First-principles data

amorphous SiO2 with 4.1×10¹⁴ OH/cm², reaction [C5H15N2Si]* + Ru(tmm)(CO)3 → [C5H15N2Si]Ru(tmm)(CO)2* + CO (Ru(tmm)(CO)3 = tricarbonyl(trimethylenemethane)ruthenium) at a full inhibitor layer of tris(dimethylamino)(methyl)silane (bound by SiMe(NMe2)3 + H* → SiC5H15N2* + C2H7N; 1.4 per nm²), less one molecule per cell,, 1.45 nm² slab cell, gas phase at 10 Pa by transition-state theory on HSE06-D3(BJ)//r2SCAN+rVV10 (remark: not checked against measurements; an unconfirmed saddle; one patch of a glass that a learned potential made; the slab has a lower form; with estimated vibrations) -> log10(k/s⁻¹) from the adsorbed state at 250 °C -13.3